1. Ca3Bi2Sb [P-31m], neutral Ca-on-Sb antisite, 36-atom cell, from the pure elements: DFT (r2SCAN) (remark: doubtful) energy of formation 0.67 eV
2. orthorhombic Mg2In5Bi [#55]: PET-MAD-S 1.6 (machine-learned potential) modulus of rigidity (Hill average) 6.34 GPa, VRH-averaged elastic modulus E 18.13 GPa, ν_VRH 0.429, polycrystalline longitudinal sound velocity 2.728 km/s, transverse sound velocity v_t of the polycrystalline aggregate 0.961 km/s, Θ_D (elastic) 111.0 K
3. orthorhombic Sc2S2BrI [#25], Te substituting for Br (Te(Br)), 1 of 4 replaced: B1WC (remark: doubtful) calculated largest gap near E_F 1.253 eV
4. monoclinic Ti8C6SbAs [#10]: SCAN+rVV10 calculated VBM–CBM gap 0.00 eV
5. rhombohedral MgPb3S3Se [#160], neutral Se vacancy (V(Se)), pure-element reservoirs, 32-atom supercell: DFT (r2SCAN) energy of formation 2.33 eV
6. orthorhombic Ca6Mg5Al [#71], (100) facet, 8.2 Å thick layer: DFT (PBEsol) surface energy σ 0.68 J/m^2
7. Sb2SeS2, sheet: DFT (PBEsol) electron affinity χ 4.37 eV
8. Ruddlesden-Popper barium orthostannate, Li substituting for Sn (Li(Sn)), 1 of 5 replaced: DFT (r2SCAN) (remark: doubtful) substitution energy 5.81 eV
9. tetragonal BaLaMn2S5 [#123], I substituting for S (I(S)) (site 2 of 2), 1 of 20 replaced: SevenNet-l3i5 (machine-learned potential) (remark: not the ground state) substitution energy 0.51 eV
10. Ca2BiAs [P4/mmm], (110) surface, 12.5 Å film: HSEsol work function φ 3.71 eV
11. monoclinic Y2VO5 [#15], Ca substituting for vanadium (Ca(V)), 1 of 4 replaced: DFT (r2SCAN) a-axis length 15.26 Å, length of lattice vector b 6.928 Å, cell parameter along the c axis 10.40 Å, average nearest-neighbor distance at the 4-coordinate dopant site 2.164 Å, relative change in volume per atom 4.238 %
12. Mn5Si3-type Y5Si3, Ag substituting for Y (Ag(Y)) (8-fold site), 1 of 30 replaced: r2SCAN+rVV10 substitution energy 1.71 eV